First-principles data

When Pca2₁ ZrO$_{2}$ with Al on 6.25% and Ta on 6.25% of the cation sites ((001) thin film under -2% epitaxial strain, equal biaxial, one Zr$_{28}$Al$_{2}$Ta$_{2}$O$_{64}$ SQS supercell, single-domain, Cartesian 1 along the longest lattice vector of the polar cell, 3 along +P with fluorite as the zero of polarization) is calculated with r2SCAN meta-GGA (remark: not checked against measurements), the C$_{11}$ is 403 GPa, the C$_{22}$ is 385 GPa, the C$_{33}$ is 395 GPa, the C$_{23}$ is 149 GPa, the C$_{13}$ is 123 GPa and the C$_{12}$ is 171 GPa.

When the gas-phase reaction CH3C(O)CHCCH2 → CH3CO + CH2CCH is calculated with PBE0-D3(BJ) (remark: not checked against measurements), the reaction enthalpy Δ$_{r}$H at T = 298 K is 319.2 kJ mol⁻¹ and the entropy of reaction at 298 K and 1 bar is 184 J/(mol K).